Simulation summary

* wurtzite OZn (#186), vanadium-for-Zn substitution, charge +2, spin 1/2, about Cs symmetry, nucleus: O with 1 V at 1.80 Å and 3 Zn at 2.10 to 2.17 Å, 1.8 Å from the atom with the most spin: HSE06 PAW-sphere p spin population of the atom -0.008 electrons
* Si(111) with a monolayer of H (one on each outermost Si atom), etch step (*Si)SiHF2 + HCl(g) → *SiH + SiHClF2(g) (HCl breaking the last Si-Si back bond), cell area 1.15 nm²: RPBE//r2SCAN+rVV10 (remark: not checked against measurements) adsorption energy ΔE_ads of the unreacted species (more negative = more strongly bound) 0.02 eV, reaction energy from separated reactants to separated products -0.98 eV, energy of the adsorbed products relative to the separated reactants -0.86 eV, desorption energy of the gas-phase product -0.11 eV